First-principles data

With DFT-PBEsol, we obtain for Al5Co4Mo (P4/mmm) a lowest zone-centre optic mode frequency (negative when imaginary) of 99.07 cm⁻¹.

Calculations on MgHg3Se4 (Fmm2) with SCAN (remark: doubtful: the gap is so narrow that the bands may be crossed or inverted) yield a theoretical E_gap of 0.1 eV.

With DFT-PBEsol, we obtain for rhombohedral KNbO3 (R3m) (+2% biaxial strain in the (10-10) plane, other dimensions held) a lowest zone-centre optic mode frequency (negative when imaginary) of 161.9 cm⁻¹, a mean electronic dielectric constant ε∞ of 5.194 and a mean long-wavelength refractive index of 2.279. In the lab, unstrained KNbO3 (Amm2) shows an electronic permittivity of 4.69 and a refractive index of 2.3.

With DFT (LDA), we obtain for NTa3Zn (Cmcm) a density of states within about 0.2 eV of the Fermi energy of 0.397 states/eV per atom.

Calculations on Pb2CPNIBr (Pm) with DFT-PBEsol yield an atomic volume of 28 Å3/atom.

With DFT-r2SCAN, we obtain for FeCo2Ni (I-4m2) (+1.6% biaxial strain in the (001) plane) an atomic volume of 11 Å3/atom.

With DFT (LDA), we obtain for HgK4P2 (R-3m) (biaxially strained by +1% in the (11-20) plane) a theoretical smallest direct gap of 0.829 eV.

Calculations on AlO6ScZn3 (R3m) (at p = 1.5 GPa) with DFT (LDA) yield a theoretical E_gap of 2.3 eV.

Calculations on FeIr5Ta2 (Amm2) with MS1 (remark: doubtful: it includes the strain energy of another functional's geometry) yield an enthalpy of formation of -0.6 eV/atom.

With N12, we obtain for Sc2SiTe5Y3 (C2/m) (+1.6% (010) biaxial strain, out-of-plane dimension fixed) a theoretical E_gap of 0.0 eV.

Calculations on Au3Pd (I4/mmm) with MS1 yield an atomic volume of 16 Å3/atom.

Calculations on InO2Y (Pmmm) with DFT-r2SCAN yield an atomic volume of 15 Å3/atom.

With DFT-HSE06, we obtain for 27H-silicon carbide (+1% uniaxial deformation along [11-20]) a theoretical smallest direct gap of 4.053 eV, an E_strained − E_unstrained of 1.566 meV per atom and an axial stress under uniaxial loading (tensile positive) of 4.847 GPa. Measurements on unstrained SiC (3C, F-43m) find a smallest direct gap of 6.0 eV (298 K).

With rVV10, we obtain for C6H2F4O2 (P21/c) (biaxially strained by +2% in the (010) plane) an E_strained − E_unstrained of 0.975 meV per atom and a half-trace of the in-plane stress tensor (compression negative) of 0.736 GPa.

Calculations on BiGeSe3 (R-3) (same cell size and shape as SiBiSe3) with B1WC yield a theoretical E_gap of 1.1 eV.

Calculations on O7PbTi3 (P21/m) (uniaxial [010] strain of +3%, laterally clamped) with B1WC yield a theoretical E_gap of 3.3 eV.